Simulation summary

gaseous Mo(iPr)Cl5, name: pentachloro(isopropyl)molybdenum; ωB97X-D3(BJ); maximum Cl-Mo-Cl angle: 162 °
gaseous MoCl4Br⁻, triplet, anion of: bromotetrachloromolybdenum; ωB97X-D3(BJ); maximum Cl-Mo-Cl angle: 120 °